r2SCAN meta-GGA predicts that cobalt impurity atoms dissolved in orthorhombic TiSi2 in #70 (rich limits set by the pure elements or spontaneous vacancies, ignoring other compounds) (remark: this method missed its lab check; this route is in doubt) has an equilibrium activation energy Q for diffusion via Ti vacancies in the Ti-rich limit, measured from its lowest-energy site of 9.40 eV, an equilibrium activation energy for diffusion by the Si vacancy mechanism, relative to its most stable site (Ti-rich limit) of 2.13 eV, an equilibrium activation energy for diffusion by the Ti vacancy mechanism, relative to its most stable site (Si-rich limit) of 6.32 eV and an equilibrium activation energy Q for diffusion via Si vacancies in the Si-rich limit, measured from its lowest-energy site of 3.81 eV.